| Crystal | Symmetry | System | Functional | Remark | Result |
|---|---|---|---|---|---|
| a-In–Ga–Zn–O with cation ratio In:Ga:Zn = 3:2:1 | - | O atom (neighbours Ga at 1.91 Å (which has 5 O), In at 2.10 Å (6 O), In at 2.18 Å (6 O), In at 2.20 Å (6 O)), pristine, quenched model 5, 1 eV broadening, energies calibrated against the measured ZnO peak | r2SCAN with half a core hole | such values missed their lab check; a learned potential made the glass | oxygen K-edge XAS onset (0.25 Mb cross-section threshold) 532.11 eV; normalized first moment of the O K-edge XAS spectrum over 528–548 eV 539.32 eV; O K-edge XANES peak energy (peak 1 of 3) 534.1 eV; E_peak (O K-edge XAS, 2nd of 3 peaks) 538.9 eV; energy of the 3rd of 3 absorption maxima at the oxygen K edge 542.3 eV |
| the reaction chd* → cyclo[CH2CHCHCHCHCH]* + H* on Ru(0001) precovered with 1.9 (Cp) per nm² | - | 1.59 nm² cell, chd: 1,3-cyclohexadiene | r2SCAN+rVV10//rev-vdW-DF2 | the same calculation in rev-vdW-DF2 missed its lab check on clean surfaces' barriers; the clean surface's cell may differ in width | ΔE_a,app (covered − clean), with gas-phase reference states 0.56 eV |
| cubic Y2O3 | Ia-3 | Sb on Y's site, charge -3, spin 1/2, on the Y site with 6 O at a mean 2.28 Å, about C2 symmetry, nucleus: O with 4 Y at 2.19 to 2.33 Å, 3.73 Å from the atom with the most spin, mean of 2 alike | PBEsol on HSE06 geometries | this charge is never the stable one | ¹⁷O hyperfine coupling (A_xx + A_yy + A_zz)/3 -14.0 MHz; ¹⁷O anisotropic HFCC A_aniso (A∥ = A_iso + 2A_aniso) -4.08 MHz; nuclear quadrupole coupling constant of ¹⁷O -0.52 MHz; integrated spin magnetization in the atom's Voronoi volume 0.049 electrons |
| aqueous reaction B(NH2)2(NHB(OH)(NH2)) + H3PO4 → B(NH2)3 + P(O)(OH)2(OB(OH)(NH2)) | - | non-ionized species at 1 mol·L⁻¹ in pure water, solvent not modeled explicitly | r2SCAN-D4/SMD//B3LYP-D4 | checked against only a few measurements | reaction free energy at 25 °C -31.9 kJ mol⁻¹ |
| the reaction ScCp2Cl* → Sc(cyclo[CCHCHCHCH])CpCl* + H* on Al/Sc-terminated Al3Sc(111) precovered with 3.4 CH3CH(CH2)CH3 per nm² | - | 2.03 nm² cell | harmonic transition-state theory on RPBE//rev-vdW-DF2 | may be too fast, as any rise to the separated fragments isn't counted | log10 γ (reaction probability per gas-phase collision with the surface, no blocking by the layer, 300 °C) -39.3 |
| Al2O3/As-terminated GaAs(001) | - | added Cl atom (bonded to 1 Al at 2.32 Å; 0.2 Å into the GaAs from the interface) at an As dangling bond (backed by two Ga) with added Cl (charge 0; 0.5 Å into the GaAs from the interface) in a stack | HSE06 | one small model of the interface; the passivant doesn't stay bonded at the defect; the defect has rebonded away from its first site | q_IAO(Cl) in the ground state -0.33 e |
| Al0.25Ga0.75N grown pseudomorphically on GaN(0001) | - | N atom (bonded to 4 Ga at 1.94 to 1.97 Å; 5.1 Å from the defect's centre; 1.0 Å into the Al0.25Ga0.75N from the interface at the Ga face (0001) of GaN) at an N vacancy (charge +1; 6.1 Å into the Al0.25Ga0.75N from the interface at the Ga face (0001) of GaN) in a stack | r2SCAN ΔSCF on HSE06 geometries | atoms' shifts narrowly missed their lab check; one small model of the interface; the alloy is an ordered stand-in; includes this model's interface dipole | N 1s core-level shift relative to the mean binding energy inside defect-free GaN 0.35 eV |
| gas-phase protolysis Ni(CH2CHCH2)Cp + (CH3)3CNH2 → Ni((CH3)3CNH)Cp + CH3CHCH2 | - | - | ωB97M-V//ωB97X-D3(BJ) | this method missed its lab check on activation energies | activation enthalpy ΔH‡ at 298 K for the triplet pathway from isolated reactants 88.6 kJ mol⁻¹ |
| cubic ZrC (zirconium carbide) | Fm-3m, no. 225 | vacancy-assisted W migration, Zr-site substitutional–vacancy pair, vacancy also on the Zr site | optB86b-vdW on r2SCAN geometries | the same calculation in r2SCAN missed its lab check; a lower path may be missing | E_a for diffusion at constant c_v 5.32 eV |
| F/V(110) (single adatom) | - | - | PBEsol | the same calculation in r2SCAN+rVV10 missed its lab check on barriers | adatom migration barrier for hopping in the most favourable direction 0.218 eV |
| amorphous oxide of In and Ga in the atomic ratio 1:2 | - | O vacancy holding one H (charge 0; with one electron trapped on metals) | HSE06 on r2SCAN geometries | not checked against measurements; a learned potential made the glass; such forms are almost never the stable ones; some sites may ionize in a larger cell; some sites have a separate and much higher structure than the next lower charge's | site-averaged root-mean-square width of the overall ESR hyperfine envelope from In, Ga and H nuclei (22 sites) 292.6 mT; standard deviation σ of the entire electron paramagnetic resonance spectrum due to indium, gallium and hydrogen hyperfine splittings, smallest of 22 sites 73.4 mT; rms width of the whole ESR spectrum from In, Ga and H hyperfine splittings (largest of 22 sites) 937.1 mT; 1σ spread over 22 sites in the rms width of the full EPR spectrum due to In, Ga and H hyperfine splittings 266.3 mT |
| bare wurtzite ZnO(10-10) | - | ordered monolayer of the carboxylic acid C12H25NO2 (R-COOH → RCOO* + H*, R = 11-aminoundecyl, H* on a surface anion), 4.47 molecules per nm², 3 per cell | rev-vdW-DF2 | this kind of calculation missed its lab check; such tilts were far too large | mean tilt angle θ of the tails relative to the surface normal 37 degrees |
| reaction MoBr4(g) + NH3(g) → MoN(s) + 2 Br2(g) + 3/2 H2(g) | - | - | optB88-vdW//rev-vdW-DF2 | this method missed its lab check, putting depositions too far uphill | reaction energy without zero-point or thermal corrections 2.43 eV; reaction free energy at 200 °C with each gas at 1 bar 1.53 eV; reaction free energy at 300 °C with each gas at 1 bar 1.41 eV; reaction free energy at 400 °C with each gas at 1 bar 1.29 eV |
| O adatom on the stepped Ir(211) surface | - | most favorable site, 1.4 O atoms nm⁻² | BEEF-vdW on rescaled rev-vdW-DF2 geometries | the same calculation in rev-vdW-DF2 missed its lab check on pure metals | adsorption energy E_ad of oxygen with μ_O = E(H2O) − E(H2) (gas-phase molecules, E_ad < 0 exothermic) -0.08 eV |
| an O vacancy with added H and F near the interface of amorphous SiO2 on amorphous InGaZnO4 | - | 6.4 Å into the amorphous InGaZnO4 from interface 1 | r2SCAN | one site in one model; a nearby site is lower; a lower state of another sort isn't counted; a lower structure may be missing; not checked against measurements | binding energy (positive if bound) relative to free H and F atoms, charge +2 before and after 8.56 eV; energy released on binding free H and F atoms, Fermi level at the valence band maximum of amorphous InGaZnO4 8.56 eV; energy to remove one H and one F atom to the free-atom limit, Fermi level at the a-InGaZnO4 midgap 8.56 eV; E_b relative to isolated H and F atoms, one each (E_b > 0 if bound), E_F at the conduction band minimum of a-InGaZnO4 8.56 eV |
| zinc-blende gallium arsenide | - | vanadium incorporated on the Ga sublattice, charge -1, spin 3/2, about C3v symmetry, nucleus: Ga with 4 As at 2.44 to 2.47 Å, 3.98 Å from the atom with the most spin, mean of 6 alike | HSE06 | the isotropic part lacks core polarization | principal value of A(⁶⁹Ga) closest to zero 27.2 MHz; intermediate-magnitude principal value of the ⁶⁹Ga hyperfine tensor 27.2 MHz; gallium-69 hyperfine parameter along the principal axis of strongest coupling 29.6 MHz |
| amorphous-phase MgAl2O4 | - | reaction Mg-O + HF → Mg-F + H-O of one molecule with one Mg-O bond, at one 1.96 Å bond picked for a low transition state, with the attacked Mg bonded to 5 O, and the leaving O to 2 Al and 1 Mg at angles of 109° and 133° to the bond, at the transition state | r2SCAN+rVV10 | a learned potential made the glass; other bonds change too; the attacked bond doesn't fully break | distance between the attacked Mg and the leaving O 2.10 angstrom; Mg···F separation of the attacked centre and the guest molecule's F 2.58 angstrom; interatomic distance between the reacting molecule's F and the migrating H 1.11 angstrom; O(leaving)–H(transferred) distance 1.29 angstrom |
| initially bare RuAl(110), after adsorbing 4.0 O per nm² | - | 1.00 nm² cell | RPBE//r2SCAN+rVV10 | a rebuilt layer, which a real surface needn't reach; r2SCAN+rVV10 missed its lab check on level shifts; r2SCAN+rVV10's magnetism here may be an artefact | work function (WF) 4.46 eV; work function shift with respect to the unmodified surface -0.12 eV |
| 2H-tungsten disulfide | - | vacancy–H complex (V_S–H_i), 2H polytype, lattice parameters from experiment, C3v defect in the -1 charge state | r2SCAN | the ground state's spin is unsure | average H–W bond length over 3 bonds to the defect H 2.032 angstrom; total magnetic moment (spin contribution) 2 Bohr magnetons |
| amorphous oxide of In and Zn in the atomic ratio 2:1 | - | O atom (bonded to 3 In; 2.98 Å from the defect) at an O vacancy (charge +2; the missing O was bonded to 3 In; nearest metals In at 2.3 Å, In at 2.3 Å, In at 2.4 Å, Zn at 3.1 Å and In at 3.6 Å) | r2SCAN | such values missed their lab check; a learned potential made the glass | oxygen-17 quadrupolar coupling C_Q 5.83 MHz; quadrupolar asymmetry parameter η_Q 0.61 |
| amorphous Al2O3 between W(110) electrodes with 6.2 more O per nm² | - | added O atom (bonded to 1 Al at 1.82 Å and 3 W at 2.02 to 2.36 Å; 1.3 Å outside the electrode's outer plane) at interstitial O (1.3 Å outside the electrode's outer plane) in a stack | PBEsol ΔSCF on r2SCAN geometries | atoms' shifts narrowly missed their lab check; one small model of the interface; the stack has a lower, rebuilt form; the oxide's binding energies are probably too high | O 1s BE (vs. E_F, calibrated to one measured line) 531.52 eV |
| SiH3CH3 adsorbed on Si-terminated tetragonal WSi2(112) precovered with 14.5 Si per nm² | - | 1.24 nm² cell | rev-vdW-DF2 | the surface itself rearranges; the layer rearranges into a lower form than its reference; an adsorbed state may be short-lived; the search may have missed a lower arrangement of the layer | d_C–H of the adsorbed species 1.10 angstrom; d_C–Si of the adsorbed species 1.88 angstrom; maximum Si–H bond distance in the adsorbate 1.50 angstrom |
| bare Mo(110) | - | band of the in-plane vibration of H bonded to three Mo (mixed with the up-and-down vibration of H bonded to three Mo; 2 modes per cell) at the reacting site after the step OMe* → H2C=O* + H* (earlier: OMe is adsorbed alone), 1.1 nm² cell | r2SCAN+rVV10 | such values missed their lab check in r2SCAN+rVV10; the product may have lower forms | ν̃_harm of the band's lowest-wavenumber component 818 cm^-1; ν̃_harm of the band's highest-wavenumber component 828 cm^-1 |
| cubic Cu (copper) | Fm-3m, no. 225 | Co-B pair (Co on Cu's site and interstitial B), supercell, N_sites = 108 | r2SCAN | not checked against measurements; the lone B has another site of nearly the same energy; the functionals find different magnetic states; a lower filling of the d orbitals may be missing | E_bind for the most energetically favourable geometry found (positive if bound) 0.388 eV |